Compound, Space group, System, Method, Remark, Result
cubic AlRh, #221, [110] tensile deformation with full transverse and shear relaxation, r2SCAN meta-GGA, past the first instability in r2SCAN, true stress at 25% elongation 34.1 GPa; true stress at 27.5% elongation 33.7 GPa; true stress at 30% elongation 32.8 GPa
Ru, P63/mmc, "ordered alloy with Li on 1 of 16 Ru sites, neutral Ru15Li cell of symmetry P-6m2, in tension along [0001], other stresses relaxed", RPBE, -, true stress at 1% elongation 4.26 GPa; true stress at 2.5% elongation 10.1 GPa; true stress at 5% elongation 18.3 GPa; true stress at 7.5% elongation 23.9 GPa; true stress at 10% elongation 26.6 GPa; true stress at 12.5% elongation 27.7 GPa
W5Si3, I4/mcm, "W5Si3-type structure, in tension along [100], other stresses relaxed", DFT (PBEsol), -, true stress at 15% elongation 24.7 GPa; true stress at 17.5% elongation 25.2 GPa; true stress at 20% elongation 25.1 GPa; true stress at 22.5% elongation 24.9 GPa; true stress at 25% elongation 24.9 GPa; true stress at 27.5% elongation 24.5 GPa
W, #229, "ordered Sb-for-W substitution (1 per 16 W sites), charge-neutral W15Sb cell with Pm-3m symmetry, uniaxial tensile loading along [100], all other stress components relaxed to zero", RPBE, -, true stress at 1% elongation 2.86 GPa; true stress at 2.5% elongation 6.81 GPa; true stress at 5% elongation 12.4 GPa; true stress at 7.5% elongation 16.5 GPa; true stress at 10% elongation 19.3 GPa; true stress at 12.5% elongation 20.6 GPa
cubic AlMo3, #223, "Cr3Si-type, uniaxial tension along [100], other stress components relaxed", RPBE, past the first instability in r2SCAN, true stress at 20% elongation 35.6 GPa; true stress at 22.5% elongation 36.2 GPa; true stress at 25% elongation 36.6 GPa; true stress at 27.5% elongation 36.6 GPa; true stress at 30% elongation 36.4 GPa; true stress at 32.5% elongation 35.9 GPa
hexagonal MoSi2, #180, "C40-type structure, tensile axis [2-1-10], uniaxial stress state", RPBE, "treated as a metal, though r2SCAN gives it a small gap", true stress at 15% elongation 27.4 GPa; true stress at 17.5% elongation 27.8 GPa; true stress at 20% elongation 27.5 GPa; true stress at 22.5% elongation 26.3 GPa
cubic CdS, #216, [110] tensile deformation with full transverse and shear relaxation, DFT (PBEsol), -, true stress at 1% elongation 0.51 GPa; true stress at 2.5% elongation 1.25 GPa; true stress at 5% elongation 2.41 GPa; true stress at 7.5% elongation 3.47 GPa; true stress at 10% elongation 4.42 GPa; true stress at 12.5% elongation 5.20 GPa
cubic Al3Sc, #221, "L1_2 structure, uniaxial tension along [221], all other stress components relaxed", RPBE, -, true stress at 1% elongation 1.59 GPa; true stress at 2.5% elongation 3.69 GPa; true stress at 5% elongation 6.42 GPa; true stress at 7.5% elongation 8.13 GPa; true stress at 10% elongation 8.72 GPa; true stress at 12.5% elongation 9.42 GPa
hexagonal S2W, #194, "2H structure, tensile strain applied along [10-10], other strain components free to relax", r2SCAN+rVV10, -, true stress at 30% elongation 28.2 GPa
hexagonal CrSi2, #180, "C40-type structure, tensile axis [10-10], uniaxial stress state", DFT (PBEsol), -, true stress at 15% elongation 25.6 GPa; true stress at 16.2% elongation 25.3 GPa; true stress at 17.5% elongation 24.6 GPa
cubic CSi, #216, "relaxed [100] tensile loading at a fixed hydrostatic pressure of 8 GPa, with the pressurized crystal as the stress and strain reference", DFT (PBEsol), -, true stress at 30% elongation 101.2 GPa; true stress at 32.5% elongation 102.9 GPa; true stress at 35% elongation 102.0 GPa; true stress at 37.5% elongation 99.3 GPa
HfS2, P-3m1, "1T polytype, in tension along [2-1-10], other stresses relaxed", rev-vdW-DF2, -, true stress at 1% elongation 1.32 GPa; true stress at 2.5% elongation 3.17 GPa; true stress at 5% elongation 5.95 GPa; true stress at 7.5% elongation 8.39 GPa; true stress at 10% elongation 10.5 GPa; true stress at 12.5% elongation 12.5 GPa
cubic Rh, #225, [221] tensile deformation with full transverse and shear relaxation, DFT (PBEsol), past the first instability in r2SCAN, true stress at 8.8% elongation 25.7 GPa; true stress at 10% elongation 26.4 GPa; true stress at 11.2% elongation 26.2 GPa; true stress at 12.5% elongation 24.1 GPa
Mo, Im-3m, "ordered alloy with Sc on 1 of 16 Mo sites, neutral Mo15Sc cell of symmetry Pm-3m, in tension along [100], other stresses relaxed", DFT (PBEsol), -, true stress at 1% elongation 3.61 GPa; true stress at 2.5% elongation 8.64 GPa; true stress at 5% elongation 16.0 GPa; true stress at 7.5% elongation 21.6 GPa; true stress at 10% elongation 25.9 GPa; true stress at 12.5% elongation 27.9 GPa
tetragonal O2Ti, #141, "anatase, tension in the [100] direction, remaining stresses allowed to relax", RPBE, past the first instability in r2SCAN, true stress at 20% elongation 17.9 GPa; true stress at 22.5% elongation 17.9 GPa; true stress at 25% elongation 17.6 GPa; true stress at 27.5% elongation 17.3 GPa
GaAs, F-43m, "ordered alloy with B on 1 of 8 Ga sites, neutral Ga7BAs8 cell of symmetry F-43m, in tension along [111], other stresses relaxed", RPBE, the structure may change to another form before the highest stress, true stress at 11.2% elongation 6.88 GPa; true stress at 12.5% elongation 7.18 GPa; true stress at 13.8% elongation 7.51 GPa; true stress at 16.2% elongation 7.91 GPa